Simulation summary

Task: estimate the r²SCAN+rVV10 result for the reaction O-H* + Hf(NEtMe)4 → O-Hf(NEtMe)3* + HNEtMe (first ligand exchange) on hydroxylated wurtzite ZnO(10-10), with 3.0 terminal OH, 3.0 bridging OH and 3.0 H2O per nm² (slab model with a 1.34 nm² lateral cell).
Answer: d(H–N) at the TS (bond formed) 1.38 Å, d(Hf–O) at the TS (bond formed) 2.23 Å, TS bond length of the O–H bond that is cleaved 1.15 Å, TS bond length of the Hf–N bond that is cleaved 2.18 Å and lower bound on ν_imag at the transition state 410 cm^-1

Q: What does transition-state theory on RPBE//r²SCAN+rVV10 give for the etch step (*Si)SiF3 + H2O(g) → *SiH + SiF3(OH)(g) (H2O breaking the last Si-Si back bond; once the site has reacted with 2 HF) on mono-H-terminated Si(100)-(2×1) (one H bonded to each dimer atom) (periodic surface cell, 1.18 nm² in area) (remark: r2SCAN+rVV10 missed its lab check on barriers)?
A: The log10 of the rate in s⁻¹ at which a free site reacts over the barrier with the gas at 1 Torr, 25 °C is -26.1, the log10 of the rate in s⁻¹ at which a free site reacts over the barrier with the gas at 1 Torr, 250 °C is -13.9 and the log10 of the rate in s⁻¹ at which a free site reacts over the barrier with the gas at 1 Torr, 600 °C is -7.3.

Q: What does LAK on r²SCAN geometries give for an O atom (bonded to 1 In and 3 Zn; 2.58 Å from the defect) at interstitial H (charge -1; as H on metal; nearest metals Zn at 1.7 Å, In at 1.9 Å, In at 2.9 Å, Zn at 3.1 Å and In at 3.5 Å) in amorphous indium gallium zinc oxide with an atomic ratio of In:Ga:Zn = 5:1:3 (remark: such values missed their lab check; a learned potential made the glass; usually not the lowest form at this charge; includes a lasting rearrangement of the glass)?
A: The NQCC C_Q for ¹⁷O is -2.72 MHz.

Task: estimate the r²SCAN+rVV10//rev-vdW-DF2 result for the elementary step TiI4* + AlCl2* → AlCl2I* + TiI3* on the Al-terminated (110) surface of γ-TiAl (remark: this method puts whole depositions too far uphill; the energy of spin polarization is rev-vdW-DF2's; an adsorbed state has a lower form, perhaps behind a barrier; the slab's lower magnetic state isn't used).
Answer: reaction energy for separately adsorbed reactants and products -1.67 eV

Task: estimate the r²SCAN on r²SCAN+rVV10 geometries result for adsorbed atomic O on (111)-oriented CoSi2 with a bare surface ending in the atomic planes Si, Co, Si (coverage = 0.91/nm2) (remark: a bond of the surface opens).
Answer: surface work function in the presence of the adsorbate 5.00 eV

Q: What does HSE06 + one-dimensional multiphonon theory give for the C(i) defect in m-hafnium oxide (N↑ − N↓ equivalent to 1 μB at q = +3 and 0 μB at q = +2, higher-lying local minimum at q = +2) (remark: one charge is never the lowest (negative U); the host also self-traps holes; the repulsion is overstated; depends on where the coupling is taken; such values missed their lab check badly, and real capture can be far faster)?
A: The direct multiphonon hole capture cross-section at 300 K, charge state +2 is 4e-20 cm², the direct multiphonon hole capture cross-section at 150 K, charge state +2 is 8.4e-22 cm², the direct multiphonon hole capture cross-section at 450 K, charge state +2 is 2.5e-19 cm², the nonradiative hole capture coefficient at 300 K, direct multiphonon emission, for a centre initially in charge state +2 is 2.6e-13 cm³/s and the E_a(σ_p) near 300 K, q = +2 before capture is 0.13 eV.

Task: estimate the r²SCAN+rVV10//rev-vdW-DF2 result for the surface reaction NH2N_ads → NH2_ads + N_ads on single-crystal Cu(111) (remark: not checked against measurements).
Answer: reaction energy for separately adsorbed reactants and products -0.23 eV

Task: estimate the harmonic transition-state theory on optB88-vdW//rev-vdW-DF2 result for the reaction Rh(acac)(CO)2* + O* → Rh(acac)(CO)* + CO2* on Rh(111) (acac: acetylacetonate) (remark: the same calculation in rev-vdW-DF2 missed its lab check on barriers; the saddle is only one stage's, and another may be higher; DFT didn't follow the whole path).
Answer: log10(k_f/s⁻¹) at 200 °C, per site at unit coverages 0.0, log10(k_f/s⁻¹) at 300 °C, per site at unit coverages 2.2, log10(k_f/s⁻¹) at 400 °C, per site at unit coverages 3.9 and log10 of the backward rate constant in site⁻¹ s⁻¹ at 300 °C and unit coverages 6.9